Crystal	Space group	Case	Functional	Result
Cu3ZnTe4	P-43m	neutral interstitial O atom, 32-atom cell	LDA+U	density of states within about 0.4 eV of the Fermi energy 0.542 states/eV per atom
RhCo6	I4/mmm	Al at the Co position (site 2 of 3), 1 in 30	PBEsol	density of states within about 0.4 eV of the Fermi energy 1.242 states/eV per atom; degree of spin polarisation around EF -40.29 %; M_tot per cell 48.75 Bohr magnetons; largest local spin magnetic moment μ_spin 1.705 Bohr magnetons